First-principles data

| Compound | Symmetry | Theory | Theoretical smallest direct gap [eV] | Directional harmonic mean hole mass ⟨1/mh*⟩⁻¹ [m_e] |
|---|---|---|---|---|
| Ga₂Al₂BAs₅ | R3m, No. 160 | HSE | 0.827 | 0.178 |